{"compound": "In3GaTe2Se2", "space_group": "F222", "method": "DFT-PBEsol", "V/N [Å³ per atom]": 27.6}
{"compound": "cubic Hf₃Sn", "space_group": "Fm3̄m", "method": "DFT-PBE", "remark": "doubtful: the cell is unstable against strain in DFT", "c11 [GPa]": 80.47, "c12 [GPa]": 114.5, "c44 [GPa]": 50.23}
{"compound": "Zr2NS", "space_group": "P4/mmm", "method": "SevenNet-0 (machine-learned potential)", "modulus of rigidity (Hill average) [GPa]": 51.39, "modulus of elasticity (Hill average) [GPa]": 141.5, "c11 [GPa]": 259.0, "c12 [GPa]": 199.4, "c13 [GPa]": 116.6, "c33 [GPa]": 335.0}
{"compound": "AgAlTe2", "space_group": "R-3m", "system": "on the lattice of AuAlTe2", "method": "DFT-PBE", "average nearest-neighbour interatomic distance [Å]": 2.876, "mean bond length between the Ag site and its 6 nearest neighbours [Å]": 2.977}
{"compound": "AuReO4", "space_group": "I41/a", "method": "DFT-r2SCAN", "remark": "doubtful: it relaxed to a cell whose proportions differ from the given one's by over 8%", "V/N [Å³ per atom]": 14.1}
{"compound": "D019 Mn₃Ga", "system": "using the Mn₃Sn cell parameters", "method": "DFT-r2SCAN", "computed energy gap [eV]": 0.00, "measured": "unstrained Mn3Ga (tetragonal DO22, I4/mmm): band gap = 0 eV (a metal, no gap)"}
{"compound": "Zr2WMoS8", "space_group": "P3m1", "system": "at 1 GPa", "method": "GFN1-xTB (tight binding)", "remark": "doubtful: it relaxed to a cell whose proportions differ from the given one's by over 8%", "computed energy gap [eV]": 0.10}
{"compound": "orthorhombic Pb₂TiSnO₆", "space_group": "Pmm2", "system": "under biaxial strain of -1.5% in the (001) plane", "method": "DFT-PBEsol", "cell parameter a [Å]": 3.938, "unit-cell parameter b [Å]": 7.816, "c-axis length [Å]": 4.253, "crystallographic density Dx [g/cm^3]": 8.587, "average nearest-neighbour interatomic distance [Å]": 2.039, "d_min(Pb–first shell) [Å]": 2.497}
{"compound": "ScInAlN3", "space_group": "P3m1", "system": "-3% uniaxial strain along [1-100]", "method": "DFT (LDA)", "cell parameter a [Å]": 3.037, "c-axis length [Å]": 7.594, "crystallographic density Dx [g/cm^3]": 6.141, "average nearest-neighbour interatomic distance [Å]": 2.105, "d_min(N–first shell) [Å]": 2.029, "distance from N to its farthest first-shell neighbor [Å]": 2.295}
{"compound": "monoclinic Au₃VO₄", "space_group": "C2/c", "method": "PBE+U", "cell parameter a [Å]": 11.62, "unit-cell parameter b [Å]": 6.179, "c-axis length [Å]": 9.696, "β angle of the conventional unit cell [degrees]": 120.0}
{"compound": "tetragonal tungsten disilicide", "space_group": "I4/mmm", "system": "-1% uniaxial deformation along [001]", "method": "DFT-PBEsol", "lowest zone-centre optic mode frequency (negative when imaginary) [1/cm]": 263.1}
{"compound": "orthorhombic ZnHgSeTe", "space_group": "Pmm2", "system": "under biaxial strain of +0.5% in the (100) plane", "method": "Stillinger-Weber (force field)", "ΔE vs. the undeformed cell [meV per atom]": 0.321, "mean in-plane stress σ∥ (positive = tensile) [GPa]": 0.373}